DFT results

When a (112̄2)-oriented Ti₉O₂N₄ surface [P3̄c1] is calculated with DFT (r2SCAN), the E_vac − EF is 3.66 eV.
When a (010)-oriented Co₃Ga₂Ge₂ surface [Immm] is calculated with DFT (r2SCAN), the E_vac − EF is 4.70 eV.
When a (010)-oriented Sc₆Ni₂Pd surface [Immm] (nonmagnetic calculation) is calculated with DFT (r2SCAN), the E_vac − EF is 2.94 eV.
When a (211)-oriented MgNi₄As₂ surface [P4₂/mnm] (nonmagnetic calculation) is calculated with DFT (r2SCAN), the E_vac − EF is 4.58 eV.